Formula, System, Method, Remark, "Energy of the initial configuration referenced to the lone neutral dangling bond, a free H2 molecule and a hole at the Si0.75Ge0.25 VBM [eV]"
SiO2 on pseudomorphic Si0.75Ge0.25(001) with the in-plane lattice constant of Si, "Si dangling bond (backed by two Si and one Ge, a centre of the Pb family) near the interface, 0.9 Å into the Si0.75Ge0.25 from interface 1, total charge +1, reaction: Si-H + H in a bond of the channel → bare Si + H2", hybrid DFT (HSE06), one path at one site in one model; the reactants have a lower arrangement; this method missed its lab check, -0.03